Computed values

Q: What does r2SCAN give for copper disulphide (Pnnm)?
A: The intrinsic London penetration depth from r²SCAN, with any correction for spin-orbit coupling is 47 nm, the r2SCAN superconducting coherence length in the clean limit, including any spin-orbit correction is 1259 nm, the λ_ep⟨(ħω)²⟩ in r²SCAN, including any correction for spin–orbit coupling is 211 meV², the α²F-weighted log-average phonon energy from r2SCAN, including any correction for SOC is 17.5 meV and the J_d (clean limit) is 3.6 MA/cm².

Task: estimate the r2SCAN result for Sc3MgC4 (Immm).
Answer: intrinsic London penetration depth from r²SCAN, with any correction for spin-orbit coupling 77 nm, r2SCAN superconducting coherence length in the clean limit, including any spin-orbit correction 3682 nm, λ_ep⟨(ħω)²⟩ in r²SCAN, including any correction for spin–orbit coupling 811 meV², α²F-weighted log-average phonon energy from r2SCAN, including any correction for SOC 32.5 meV and J_d (clean limit) 0.00 MA/cm²

Task: estimate the r2SCAN result for TbPdCu4 (F-43m).
Answer: intrinsic London penetration depth from r²SCAN, with any correction for spin-orbit coupling 49 nm, r2SCAN superconducting coherence length in the clean limit, including any spin-orbit correction 2975 nm, λ_ep⟨(ħω)²⟩ 102.7 meV² and α²F-weighted log-average phonon energy from r2SCAN, including any correction for SOC 14.0 meV

Task: estimate the r2SCAN result for Ti3GeO (Cmcm).
Answer: intrinsic London penetration depth from r²SCAN, with any correction for spin-orbit coupling 81 nm, r2SCAN superconducting coherence length in the clean limit, including any spin-orbit correction 361 nm, λ_ep⟨(ħω)²⟩ in r²SCAN, including any correction for spin–orbit coupling 462 meV² and α²F-weighted log-average phonon energy from r2SCAN, including any correction for SOC 26.1 meV

Q: What does r2SCAN give for Sr3Cu2Si3 (Cmcm)?
A: The intrinsic London penetration depth from r²SCAN, with any correction for spin-orbit coupling is 91 nm, the r2SCAN superconducting coherence length in the clean limit, including any spin-orbit correction is 902 nm, the λ_ep⟨(ħω)²⟩ in r²SCAN, including any correction for spin–orbit coupling is 178 meV² and the α²F-weighted log-average phonon energy from r2SCAN, including any correction for SOC is 16.1 meV.

Task: estimate the r2SCAN result for Ca3LaIn4 (R-3m).
Answer: intrinsic London penetration depth from r²SCAN, with any correction for spin-orbit coupling 56 nm, r2SCAN superconducting coherence length in the clean limit, including any spin-orbit correction 823 nm, λ_ep⟨(ħω)²⟩ in r²SCAN, including any correction for spin–orbit coupling 55 meV² and α²F-weighted log-average phonon energy from r2SCAN, including any correction for SOC 7.5 meV

Q: What does r2SCAN give for Tb2Mg3Ni2 (Cmmm)?
A: The intrinsic London penetration depth from r²SCAN, with any correction for spin-orbit coupling is 54 nm, the r2SCAN superconducting coherence length in the clean limit, including any spin-orbit correction is 1724 nm, the λ_ep⟨(ħω)²⟩ in r²SCAN, including any correction for spin–orbit coupling is 102 meV², the α²F-weighted log-average phonon energy from r2SCAN, including any correction for SOC is 12.6 meV and the thermodynamic critical field H_c at 0 K is 3 mT.

Q: What does r2SCAN give for Ti3C2P (P63/mmc)?
A: The intrinsic London penetration depth from r²SCAN, with any correction for spin-orbit coupling is 57 nm, the r2SCAN superconducting coherence length in the clean limit, including any spin-orbit correction is 1134 nm, the λ_ep⟨(ħω)²⟩ in r²SCAN, including any correction for spin–orbit coupling is 828 meV² and the electron-phonon-coupling-weighted log-average phonon energy is 40.1 meV.

Q: What does r2SCAN give for Y4MgAg3 (Pmmm)?
A: The intrinsic London penetration depth from r²SCAN, with any correction for spin-orbit coupling is 70 nm, the r2SCAN superconducting coherence length in the clean limit, including any spin-orbit correction is 596 nm, the λ_ep⟨(ħω)²⟩ in r²SCAN, including any correction for spin–orbit coupling is 91 meV², the α²F-weighted log-average phonon energy from r2SCAN, including any correction for SOC is 10.1 meV and the J_d (clean limit) is 3.5 MA/cm².

Q: What does r2SCAN give for Sc4S3 (Cmmm)?
A: The intrinsic London penetration depth from r²SCAN, with any correction for spin-orbit coupling is 79 nm, the r2SCAN superconducting coherence length in the clean limit, including any spin-orbit correction is 2573 nm, the λ_ep⟨(ħω)²⟩ in r²SCAN, including any correction for spin–orbit coupling is 220 meV², the α²F-weighted log-average phonon energy from r2SCAN, including any correction for SOC is 20.9 meV and the thermodynamic critical field H_c at 0 K is 1 mT.

Q: What does r2SCAN give for Cu2ZrGa (P63/mmc)?
A: The intrinsic London penetration depth from r²SCAN, with any correction for spin-orbit coupling is 62 nm, the r2SCAN superconducting coherence length in the clean limit, including any spin-orbit correction is 844 nm, the λ_ep⟨(ħω)²⟩ in r²SCAN, including any correction for spin–orbit coupling is 119 meV² and the α²F-weighted log-average phonon energy from r2SCAN, including any correction for SOC is 14.0 meV.

Q: What does r2SCAN give for Ti3N2 (R-3c)?
A: The intrinsic London penetration depth from r²SCAN, with any correction for spin-orbit coupling is 79 nm, the r2SCAN superconducting coherence length in the clean limit, including any spin-orbit correction is 973 nm, the λ_ep⟨(ħω)²⟩ in r²SCAN, including any correction for spin–orbit coupling is 569 meV² and the α²F-weighted log-average phonon energy from r2SCAN, including any correction for SOC is 32.9 meV.

Task: estimate the r2SCAN result for Ti3NiAl2O (Fd-3m).
Answer: intrinsic London penetration depth from r²SCAN, with any correction for spin-orbit coupling 131 nm, r2SCAN superconducting coherence length in the clean limit, including any spin-orbit correction 326 nm, λ_ep⟨(ħω)²⟩ in r²SCAN, including any correction for spin–orbit coupling 415 meV² and electron-phonon-coupling-weighted log-average phonon energy 27.7 meV

Task: estimate the r2SCAN result for Ca3Ga4 (Immm).
Answer: intrinsic London penetration depth from r²SCAN, with any correction for spin-orbit coupling 68 nm, r2SCAN superconducting coherence length in the clean limit, including any spin-orbit correction 1209 nm, λ_ep⟨(ħω)²⟩ in r²SCAN, including any correction for spin–orbit coupling 104 meV² and α²F-weighted log-average phonon energy from r2SCAN, including any correction for SOC 11.9 meV

Q: What does r2SCAN give for hexagonal niobium disilicide?
A: The intrinsic London penetration depth from r²SCAN, with any correction for spin-orbit coupling is 66 nm, the r2SCAN superconducting coherence length in the clean limit, including any spin-orbit correction is 2064 nm, the λ_ep⟨(ħω)²⟩ in r²SCAN, including any correction for spin–orbit coupling is 366 meV² and the α²F-weighted log-average phonon energy from r2SCAN, including any correction for SOC is 28.5 meV.

Task: estimate the r2SCAN result for NbRh7 (Fm-3m).
Answer: intrinsic London penetration depth from r²SCAN, with any correction for spin-orbit coupling 35 nm, intrinsic coherence length ξ_0 2057 nm, λ_ep⟨(ħω)²⟩ in r²SCAN, including any correction for spin–orbit coupling 166 meV² and α²F-weighted log-average phonon energy from r2SCAN, including any correction for SOC 20.2 meV

Task: estimate the r2SCAN result for Ti3ZnN (Cmcm).
Answer: intrinsic London penetration depth from r²SCAN, with any correction for spin-orbit coupling 71 nm, r2SCAN superconducting coherence length in the clean limit, including any spin-orbit correction 834 nm, λ_ep⟨(ħω)²⟩ in r²SCAN, including any correction for spin–orbit coupling 369 meV² and α²F-weighted log-average phonon energy from r2SCAN, including any correction for SOC 25.1 meV

Task: estimate the r2SCAN result for Zr4Rh7Si6 (Im-3m).
Answer: intrinsic London penetration depth from r²SCAN, with any correction for spin-orbit coupling 114 nm, r2SCAN superconducting coherence length in the clean limit, including any spin-orbit correction 1148 nm, λ_ep⟨(ħω)²⟩ in r²SCAN, including any correction for spin–orbit coupling 192 meV² and electron-phonon-coupling-weighted log-average phonon energy 17.8 meV

Task: estimate the r2SCAN result for Ti3AlO (Cmcm).
Answer: intrinsic London penetration depth from r²SCAN, with any correction for spin-orbit coupling 77 nm, r2SCAN superconducting coherence length in the clean limit, including any spin-orbit correction 687 nm, λ_ep⟨(ħω)²⟩ in r²SCAN, including any correction for spin–orbit coupling 366 meV² and electron-phonon-coupling-weighted log-average phonon energy 24.9 meV

Q: What does r2SCAN give for Y3AsSe2 (Immm)?
A: The intrinsic London penetration depth from r²SCAN, with any correction for spin-orbit coupling is 46 nm, the r2SCAN superconducting coherence length in the clean limit, including any spin-orbit correction is 3853 nm, the λ_ep⟨(ħω)²⟩ in r²SCAN, including any correction for spin–orbit coupling is 109 meV² and the electron-phonon-coupling-weighted log-average phonon energy is 15.4 meV.

Task: estimate the r2SCAN result for Sc2ZnN (Cmcm).
Answer: intrinsic London penetration depth from r²SCAN, with any correction for spin-orbit coupling 78 nm, r2SCAN superconducting coherence length in the clean limit, including any spin-orbit correction 2742 nm, λ_ep⟨(ħω)²⟩ in r²SCAN, including any correction for spin–orbit coupling 418 meV² and α²F-weighted log-average phonon energy from r2SCAN, including any correction for SOC 24.6 meV

Q: What does r2SCAN give for bcc molybdenum?
A: The intrinsic London penetration depth from r²SCAN, with any correction for spin-orbit coupling is 27 nm, the intrinsic coherence length ξ_0 is 1273 nm, the λ_ep⟨(ħω)²⟩ in r²SCAN, including any correction for spin–orbit coupling is 245 meV² and the α²F-weighted log-average phonon energy from r2SCAN, including any correction for SOC is 22.8 meV.

Task: estimate the r2SCAN result for Zn3Al2 (R-3m).
Answer: intrinsic London penetration depth from r²SCAN, with any correction for spin-orbit coupling 24 nm, r2SCAN superconducting coherence length in the clean limit, including any spin-orbit correction 3084 nm, λ_ep⟨(ħω)²⟩ in r²SCAN, including any correction for spin–orbit coupling 194 meV² and α²F-weighted log-average phonon energy from r2SCAN, including any correction for SOC 15.8 meV

Task: estimate the r2SCAN result for LaMgAl3 (I-4m2).
Answer: intrinsic London penetration depth from r²SCAN, with any correction for spin-orbit coupling 73 nm, r2SCAN superconducting coherence length in the clean limit, including any spin-orbit correction 1643 nm, λ_ep⟨(ħω)²⟩ in r²SCAN, including any correction for spin–orbit coupling 208 meV² and α²F-weighted log-average phonon energy from r2SCAN, including any correction for SOC 17.0 meV

Q: What does r2SCAN give for Sc6SiS5 (C2/m)?
A: The intrinsic London penetration depth from r²SCAN, with any correction for spin-orbit coupling is 50 nm, the r2SCAN superconducting coherence length in the clean limit, including any spin-orbit correction is 1630 nm, the λ_ep⟨(ħω)²⟩ in r²SCAN, including any correction for spin–orbit coupling is 264 meV² and the electron-phonon-coupling-weighted log-average phonon energy is 22.9 meV.

Task: estimate the r2SCAN result for CsCl-type ruthenium monoaluminide.
Answer: intrinsic London penetration depth from r²SCAN, with any correction for spin-orbit coupling 29 nm, r2SCAN superconducting coherence length in the clean limit, including any spin-orbit correction 2599 nm, λ_ep⟨(ħω)²⟩ in r²SCAN, including any correction for spin–orbit coupling 196 meV² and α²F-weighted log-average phonon energy from r2SCAN, including any correction for SOC 19.6 meV

Q: What does r2SCAN give for palladium monosilicide (P213)?
A: The intrinsic London penetration depth from r²SCAN, with any correction for spin-orbit coupling is 101 nm, the r2SCAN superconducting coherence length in the clean limit, including any spin-orbit correction is 2670 nm, the λ_ep⟨(ħω)²⟩ in r²SCAN, including any correction for spin–orbit coupling is 90 meV² and the α²F-weighted log-average phonon energy from r2SCAN, including any correction for SOC is 9.5 meV.

Task: estimate the r2SCAN result for Nb3Se2 (I4/mmm).
Answer: intrinsic London penetration depth from r²SCAN, with any correction for spin-orbit coupling 57 nm, r2SCAN superconducting coherence length in the clean limit, including any spin-orbit correction 1807 nm, λ_ep⟨(ħω)²⟩ in r²SCAN, including any correction for spin–orbit coupling 156 meV² and α²F-weighted log-average phonon energy from r2SCAN, including any correction for SOC 17.3 meV

Task: estimate the r2SCAN result for La6ZnSi2 (Immm).
Answer: intrinsic London penetration depth from r²SCAN, with any correction for spin-orbit coupling 159 nm, r2SCAN superconducting coherence length in the clean limit, including any spin-orbit correction 183 nm, λ_ep⟨(ħω)²⟩ in r²SCAN, including any correction for spin–orbit coupling 64 meV² and α²F-weighted log-average phonon energy from r2SCAN, including any correction for SOC 7.1 meV

Task: estimate the r2SCAN result for CaNbO3 (Pnma).
Answer: intrinsic London penetration depth from r²SCAN, with any correction for spin-orbit coupling 56 nm, r2SCAN superconducting coherence length in the clean limit, including any spin-orbit correction 3171 nm, λ_ep⟨(ħω)²⟩ in r²SCAN, including any correction for spin–orbit coupling 654 meV² and α²F-weighted log-average phonon energy from r2SCAN, including any correction for SOC 34.1 meV

Q: What does r2SCAN give for Sc4AsSe3 (I4/mmm)?
A: The intrinsic London penetration depth from r²SCAN, with any correction for spin-orbit coupling is 50 nm, the r2SCAN superconducting coherence length in the clean limit, including any spin-orbit correction is 2865 nm, the λ_ep⟨(ħω)²⟩ in r²SCAN, including any correction for spin–orbit coupling is 149 meV² and the electron-phonon-coupling-weighted log-average phonon energy is 18.0 meV.

Q: What does r2SCAN give for Sc2Cu2Zn15 (R-3m)?
A: The intrinsic London penetration depth from r²SCAN, with any correction for spin-orbit coupling is 57 nm, the r2SCAN superconducting coherence length in the clean limit, including any spin-orbit correction is 1078 nm, the λ_ep⟨(ħω)²⟩ in r²SCAN, including any correction for spin–orbit coupling is 109 meV² and the α²F-weighted log-average phonon energy from r2SCAN, including any correction for SOC is 13.1 meV.